Calculated properties

clean Si(001)-2×1, strained by −1.5% in its plane, reaction GeH4(g) → GeH3* + H* (dissociative adsorption) at the two atoms of one dimer (bare Si and bare Si), 2.29 nm² cell
functional: HSE06-D3(BJ)//r²SCAN+rVV10
remark: not checked against measurements
ΔE_ads before reaction (negative if bound): -0.56 eV
energy of reaction, from isolated reactants to product: -2.44 eV

a-SiO2 slab with a surface OH concentration of 4.1 per nm², reaction O-H* + GaMe3 → O-GaMe2* + CH4 (first ligand exchange), lateral cell size 1.45 nm²
functional: HSE06-D3(BJ)//r²SCAN+rVV10 with a CCSD(T) cluster correction
remark: not checked against measurements; one patch of a glass that a learned potential made
pre-reaction adsorption energy (negative = energetically favorable): -0.79 eV
energy of reaction ΔE_r (reactants and products both separated): -1.70 eV
ΔE (separated reactants → adsorbed products, before desorption): -1.79 eV
desorption energy of the gaseous byproduct: 0.09 eV